Simulation summary

Formula & Symmetry & System & Theory & Remark & Result \\
\hline
reaction Rh(Cp)* + O* → Rh(cyclo[CCHCHCHCH])* + OH* on Rh(211) & - & - & RPBE//rev-vdW-DF2 & - & energy barrier measured from the isolated adsorbed reactants 1.27 eV \\
amorphous InGaZnO4 & - & In atom (neighbours O at 2.06, 2.13, 2.13, 2.24 and 2.33 Å; nearest metal In at 3.22 Å; 2.09 Å from the defect) at an O vacancy (charge +1; the missing O was bonded to 2 In, 1 Ga and 1 Zn; nearest metals In at 1.8 Å, In at 2.1 Å, Ga at 2.1 Å, Zn at 2.7 Å and In at 3.1 Å) & LAK on r²SCAN geometries & a learned potential made the glass & s-channel spin population in the atom's projector augmented-wave sphere 0.042 electrons; spin-up minus spin-down p occupancy of the atom's PAW sphere 0.032 electrons; l = 2 spin population in the atom's PAW augmentation sphere 0.010 electrons \\
the aqueous cleavage of the Si-Ge bond of SiH2(GeH3)-GeH3 (a cluster model of SiGe) by water (helped by H3PO4) & - & 3 further explicit waters, etchant at 1 mol/L, direct path with no adduct & ωB97M-V/SMD//B3LYP-D4 & this method missed its lab check; ωB97M-V's barriers for Ge and SiGe are far above those from measured etch rates & gas-phase electronic contribution to ΔG‡ at 25 °C 141.5 kJ/mol; implicit-solvent correction to the activation free energy at 25 °C -53.8 kJ/mol; vibrational zero-point term in the activation Gibbs energy at T = 25 °C -7.2 kJ/mol; thermal contribution to the activation enthalpy (excluding zero-point energy) at 25 °C 0.9 kJ/mol; entropic component of the activation free energy (−TΔS, 25 °C) 51.8 kJ/mol \\
amorphous In-Ga-Zn oxide (In:Ga:Zn = 4:2:3) & - & In atom (neighbours O at 2.07, 2.09, 2.14, 2.24 and 2.28 Å; nearest metal In at 3.23 Å; 2.23 Å from the defect) at an O vacancy holding one H (charge 0; as H on metal; the missing O was bonded to 1 In, 1 Ga and 2 Zn; nearest metals In at 1.7 Å, In at 2.2 Å, In at 2.3 Å, Zn at 2.9 Å and Ga at 3.4 Å) & LAK on r²SCAN geometries & not checked against measurements; a learned potential made the glass; the isotropic part lacks core polarization; this form is never the stable one in HSE06 & ¹¹⁵In hyperfine tensor average (Axx + Ayy + Azz)/3 -1.9 MHz; principal hyperfine parameter Aii of ¹¹⁵In (smallest in magnitude) -11.7 MHz; second-strongest principal hyperfine coupling to the indium-115 nucleus -13.6 MHz; ¹¹⁵In hyperfine interaction along the principal axis of strongest coupling 19.6 MHz \\
Ru₃ZrC & Pm3̄m & relaxed using the r2SCAN functional & LAK & - & mean Fermi velocity vF 5.76 ×10⁵ m/s \\
gaseous PH2(OMe) & - & name: methoxyphosphine & ωB97M-V//ωB97X-D3(BJ) & not checked against measurements & vertical ionisation energy (VIE) 10.03 eV; adiabatic ionization energy 8.90 eV \\
gas-phase dissociative ionization e⁻ + B(OEt)2 → B(OEt) + OEt⁺ (rearranged) + 2 e⁻ & - & - & CCSD(T)//ωB97X-D3(BJ) & not checked against measurements & thermochemical threshold Eth(0 K) 9.86 eV \\
dissociation of SiCl₃N(C(CH₃)(NCH₃))(CH₃)* into Me-amd* and SiCl₃* on the Si-terminated IrSi(011) surface (axes b < a < c) & - & Me-amd: N,N'-dimethylacetamidinate & RPBE//rev-vdW-DF2 & a lower, chelated state may have been missed; only an estimate, as no saddle converged; the reactant is unbound in this method, so this means little & reaction barrier measured from the adsorbed reactant 0.95 eV \\
Cl substituting for Si at the coincidence interface of Si-terminated NiSi2(111) with Ti-terminated TiN(111) & - & interfacial solute density of one atom per 0.88 nm², 7:12 surface cells in coincidence at 10.9°, TiN side strained by -2.8% and -2.8% & r²SCAN & not checked against measurements; an idealized interface, with no sites tried inside the TiN & segregation energy at the most stable site, relative to a substitutional site in bulk NiSi₂ (negative = favorable segregation) -1.53 eV \\
uncovered (111) face of copper & - & Ru atom (bonded to 7 C) of intact adsorbed tricarbonyl(1,3-cyclohexadiene)ruthenium, coverage = 1.14/nm2 & r²SCAN ΔSCF on r²SCAN+rVV10 geometries & not checked against measurements; at best metastable, as a reacted form is lower; less sure for a transition metal in a compound & core-level Ru 3d5/2 binding-energy shift (relative to Ru bonded to 7 C in gaseous Ru(chd)(CO)3, after adding the adsorbate-free surface's work function) -1.50 eV; initial-state part of the Ru 3d5/2 shift (relative to Ru bonded to 7 C in gaseous Ru(chd)(CO)3, after adding the adsorbate-free surface's work function) 0.83 eV; final-state (screening) part of the Ru 3d5/2 shift (relative to Ru bonded to 7 C in gaseous Ru(chd)(CO)3, after adding the adsorbate-free surface's work function) -2.33 eV \\
N vacancy near the interface of Si₃N₄ on polar Al₀.₂₅Ga₀.₇₅N surfaces & - & depth 3.3 Å in Al₀.₂₅Ga₀.₇₅N, interface 2 = N-polar (0001̄) Al₀.₂₅Ga₀.₇₅N meeting Si₃N₄, 1 Al + 3 Ga nearest neighbours & r²SCAN & one site in one model; not converged with the cell's size; the same calculation in HSE06 missed its lab check & U_eff (q = +2) -0.14 eV \\
the reaction Al(N(CH3)2)(C2H5)2* → Al(C2H5)2* + N(CH3)2* on Al-terminated Al3Ti(110) & - & - & r²SCAN+rVV10//rev-vdW-DF2 & this method puts whole depositions too far uphill & reaction energy with each species adsorbed separately 0.03 eV \\